Calculated properties

Calculations on La3Mg7In2 (R-3m) with r²SCAN yield an avg. Bader vol. (La) of 30.8 Å^3, an avg. Bader vol. (Mg) of 19.7 Å^3 and an avg. Bader vol. (In) of 47.9 Å^3.

With r²SCAN, we obtain for hexagonal Ti3Mn3Ge2Si (P-62m) an avg. Bader vol. (Ti) of 11.0 Å^3, an avg. Bader vol. (Mn) of 13.5 Å^3, an avg. Bader vol. (Ge) of 21.2 Å^3 and an avg. Bader vol. (Si) of 17.8 Å^3.

Calculations on tetragonal Ni14SnSb (P4/mmm) with r²SCAN yield an avg. Bader vol. (Ni) of 11.1 Å^3, an avg. Bader vol. (Sn) of 14.7 Å^3 and an avg. Bader vol. (Sb) of 16.0 Å^3.

With r²SCAN, we obtain for monoclinic TbZnB5O10 (P2_1/c) an avg. Bader vol. (Tb) of 13.4 Å^3, an avg. Bader vol. (Zn) of 9.3 Å^3, an avg. Bader vol. (B) of 1.3 Å^3 and an avg. Bader vol. (O) of 12.3 Å^3.

With r²SCAN, we obtain for monoclinic NaIn(AsO4)F (C2/c) an avg. Bader vol. (Na) of 8.9 Å^3, an avg. Bader vol. (In) of 11.2 Å^3, an avg. Bader vol. (As) of 7.7 Å^3, an avg. Bader vol. (O) of 16.5 Å^3 and an avg. Bader vol. (F) of 13.6 Å^3.

With r²SCAN+rVV10, we obtain for tetragonal LaYSb (I4/mmm) an avg. Bader vol. (La) of 27.2 Å^3, an avg. Bader vol. (Y) of 19.1 Å^3 and an avg. Bader vol. (Sb) of 41.6 Å^3.

With r²SCAN, we obtain for tetragonal CaScSn6 (P4/mmm) an avg. Bader vol. (Ca) of 14.3 Å^3, an avg. Bader vol. (Sc) of 13.5 Å^3 and an avg. Bader vol. (Sn) of 29.2 Å^3.

With r²SCAN+rVV10, we obtain for rhombohedral Rb3Sc3HfSe8 (R-3m) an avg. Bader vol. (Rb) of 27.8 Å^3, an avg. Bader vol. (Sc) of 10.8 Å^3, an avg. Bader vol. (Hf) of 13.4 Å^3 and an avg. Bader vol. (Se) of 35.5 Å^3.